r²SCAN predicts that A15 Nb3Te (300 K) has a percentage ratio of third-order to harmonic forces under classical thermal sampling of 12, a percentage of the inverse lifetime of heat-carrying phonons due to four-phonon collisions of 12 and a wave-like tunneling share of κL in percent of 2.

r2SCAN+U gives BiMnIrO6 [P42nm] (at 600 K) a percentage ratio of third-order to harmonic forces under classical thermal sampling of 22, a percentage of the inverse lifetime of heat-carrying phonons due to four-phonon collisions of 11 and a wave-like tunneling share of κL in percent of 28.

r²SCAN predicts that Ba3Er2Cu2PtO10 [C2/m] (300 K) has a percentage ratio of third-order to harmonic forces under classical thermal sampling of 16, a percentage of the inverse lifetime of heat-carrying phonons due to four-phonon collisions of 6 and a wave-like tunneling share of κL in percent of 8.

r²SCAN predicts that melilite-type Ba2ZnGe2O7 (300 K) has a percentage ratio of third-order to harmonic forces under classical thermal sampling of 17, a percentage of the inverse lifetime of heat-carrying phonons due to four-phonon collisions of 11 and a wave-like tunneling share of κL in percent of 14.

r²SCAN gives LaCrOS2 [Pnma] (300 K) a percentage ratio of third-order to harmonic forces under classical thermal sampling of 14, a percentage of the inverse lifetime of heat-carrying phonons due to four-phonon collisions of 4 and a wave-like tunneling share of κL in percent of 2.

r²SCAN predicts that NASICON-type BaTi4(PO4)6 (600 K) has a percentage ratio of third-order to harmonic forces under classical thermal sampling of 18, a percentage of the inverse lifetime of heat-carrying phonons due to four-phonon collisions of 30 and a wave-like tunneling share of κL in percent of 64.

r2SCAN+rVV10 gives Ca6S5 [C2/m] (600 K) a percentage ratio of third-order to harmonic forces under classical thermal sampling of 25 and a percentage of the inverse lifetime of heat-carrying phonons due to four-phonon collisions of 17.

r2SCAN+U gives 4H-BaMnO3 [P63/mmc] (600 K) a percentage ratio of third-order to harmonic forces under classical thermal sampling of 21, a percentage of the inverse lifetime of heat-carrying phonons due to four-phonon collisions of 10 and a wave-like tunneling share of κL in percent of 15.